Calculated properties

| Compound | Space group | Case | Theory | Remark | Q (V_Ta mechanism, equilibrium, Ta-rich, from the most stable site) [eV] | Activation energy for Ta-vacancy-mediated diffusion at equilibrium under N-rich conditions, referenced to the most stable site [eV] |
|---|---|---|---|---|---|---|
| hexagonal tantalum(III) nitride (TaN) | P-62m | Si solute, rich limits set by the pure elements or spontaneous vacancies, ignoring other compounds | PBEsol on r2SCAN geometries | the same calculation in r2SCAN missed its lab check; may not be converged with the cell's size; this route is in doubt | 6.79 | 4.10 |